Calculated properties

## NaH3NBr [P21]
DFT-PBEsol results
mean distance from the Na site to its first shell of neighbours: 2.374 Å